formula & space group & case & theory & remark & formation energy [eV] \\
\hline
MgGa5 & C2/m & neutral B interstitial, 36-atom cell, Mg-rich & r2SCAN meta-GGA & - & 1.27 \\
Pb3Cd3S5Se & P1 & neutral S-on-Pb antisite (site 1 of 3), 24-atom cell, from the pure elements & rev-vdW-DF2 & doubtful: it includes the strain energy of another functional's geometry & 2.05 \\
Zn2Al3 & P-3m1 & neutral B interstitial, 35-atom cell, Al-rich & r2SCAN meta-GGA & - & 0.59 \\
Ga$_{2}$AlPSb$_{2}$ & #119 & neutral missing aluminum atom, 30-atom cell, from the pure elements & PET-OMat-S (machine-learned potential) & - & 1.86 \\
CdZnGeO$_{4}$ & #8 & neutral missing oxygen atom (site 2 of 8), 28-atom cell, from the pure elements & HSE06 hybrid DFT & doubtful: it includes the strain energy of another functional's geometry & 3.17 \\
ScGe3 & Cmcm & neutral B interstitial, 32-atom cell, Sc-rich & DFT-LDA & doubtful: it includes the strain energy of another functional's geometry & 1.21 \\
CsYIn2Cl6 & R3 & neutral Y-on-In antisite (site 2 of 2), 30-atom cell, from the pure elements & r2SCAN meta-GGA & - & -0.31 \\
W$_{3}$Mo$_{13}$ & #38 & neutral missing molybdenum atom (site 3 of 7), 32-atom cell, Mo-rich & DFT-LDA & doubtful: it includes the strain energy of another functional's geometry & 3.44 \\
HfTi$_{2}$VSi$_{8}$ & #1 & neutral vanadium-on-silicon antisite defect (next to 2 Hf, 2 Si, 2 Ti and 2 V), 36-atom cell, from the pure elements & PET-OMAD-S (machine-learned potential) & - & 1.03 \\
InAl$_{3}$P$_{3}$Sb & #160 & neutral missing indium atom, 32-atom cell, from the pure elements & AM05 & doubtful: it includes the strain energy of another functional's geometry & 3.57 \\
ZnAs$_{2}$ & #98 & neutral hydrogen interstitial, 24-atom cell, Zn-rich & r2SCAN meta-GGA & doubtful & 1.23 \\
HfSnS$_{2}$Te$_{2}$ & #164 & neutral hydrogen interstitial, 24-atom cell, from the pure elements & rVV10 & - & 0.52 \\
Mg$_{2}$Y$_{3}$Ag & #123 & neutral magnesium-on-yttrium antisite defect (14-fold site), 24-atom cell, from the pure elements & r2SCAN meta-GGA & - & 0.33 \\
CuAl$_{7}$ & #225 & neutral missing aluminum atom (next to 10 Al and 2 Cu), 64-atom cell, Al-rich & rev-vdW-DF2 & doubtful: it includes the strain energy of another functional's geometry & 0.59 \\
Sr3Ti2SnO9 & P-3m1 & neutral Ti-on-Sr antisite (site 1 of 2), 30-atom cell, from the pure elements & HSE06 hybrid DFT & doubtful: it includes the strain energy of another functional's geometry & 3.93 \\
Ga$_{8}$P$_{5}$As$_{3}$ & #1 & neutral phosphorus-on-arsenic antisite defect (site 2 of 3), 32-atom cell, from the pure elements & AM05 & doubtful: it includes the strain energy of another functional's geometry & -0.18 \\
NaBa$_{3}$Ta$_{2}$O$_{9}$ & #164 & neutral missing barium atom (site 2 of 2), 45-atom cell, from the pure elements & HSE06 hybrid DFT & doubtful: it includes the strain energy of another functional's geometry & 10.72 \\
Ti$_{3}$Si$_{2}$ & #127 & neutral nitrogen interstitial, 30-atom cell, Ti-rich & DFT-LDA & doubtful: it includes the strain energy of another functional's geometry & -3.39 \\
MgLa$_{2}$Ni$_{3}$Sb$_{4}$ & #115 & neutral missing nickel atom (5-fold site), 30-atom cell, from the pure elements & r2SCAN+rVV10 & doubtful: it includes the strain energy of another functional's geometry & 0.40 \\
Ca$_{3}$Pt$_{6}$PdB$_{2}$ & #12 & neutral missing platinum atom (12-fold site), 36-atom cell, from the pure elements & rVV10 & doubtful: it includes the strain energy of another functional's geometry & 1.92 \\
Ta$_{3}$Sn & #123 & neutral tantalum-on-tin antisite defect, 32-atom cell, Ta-rich & r2SCAN meta-GGA & - & 0.14 \\
La6YS8 & I4/mmm & neutral Y-on-La antisite, 30-atom cell, from the pure elements & r2SCAN+D3(BJ)-ATM & - & 0.36 \\
Sc$_{4}$CNO$_{2}$ & #139 & neutral missing oxygen atom, 40-atom cell, from the pure elements & DFT (PBEsol) & - & 6.70 \\
Ba$_{2}$ZrPdO$_{6}$ & #225 & neutral missing oxygen atom, 40-atom cell, from the pure elements & DFT (PBEsol) & - & 2.51 \\
Zr4GaAl & P4/mcc & neutral Ga vacancy, 24-atom cell, from the pure elements & r2SCAN+SOC & - & 2.71 \\
Zr$_{3}$Pd$_{4}$Sb$_{4}$ & #1 & neutral missing antimony atom (site 3 of 4), 33-atom cell, from the pure elements & r2SCAN+SOC & doubtful: it includes the strain energy of another functional's geometry & 3.02 \\
Y$_{6}$C$_{2}$N & #12 & neutral missing yttrium atom (next to 3 C), 36-atom cell, from the pure elements & r2SCAN meta-GGA & - & 3.54 \\
TaNbMoMn & #216 & neutral manganese-on-molybdenum antisite defect, 32-atom cell, from the pure elements & PET-OMat-S (machine-learned potential) & - & -0.15 \\
Nb4MoCN4 & P3m1 & neutral Nb vacancy (site 4 of 4), 40-atom cell, from the pure elements & DFT (PBEsol) & - & 3.86 \\
Ta$_{7}$Cr & #166 & neutral missing tantalum atom (site 1 of 3), 32-atom cell, Cr-rich & r2SCAN meta-GGA & - & 3.57 \\
Ca$_{4}$AuAg$_{2}$ & #166 & neutral missing calcium atom (5-fold site), 28-atom cell, from the pure elements & HSE06 hybrid DFT & doubtful: it includes the strain energy of another functional's geometry & 1.06 \\
Al$_{2}$NP & #31 & neutral missing nitrogen atom, 32-atom cell, from the pure elements & DFT (PBEsol) & - & 3.97 \\